compound; system; method; remark; transition-state cell volume normalized per cation site [Å3]; calculated band gap Eg (at the transition state) [eV]
polar o-HfO2 with 6.25% of the cations replaced by Si; (001) film biaxially strained by +1%, one Hf30Si2O64 SQS, P reversal in 32 f.u., lowest path found, path unconstrained; r2SCAN+rVV10; the polar phase is strongly distorted; 33.51; 4.94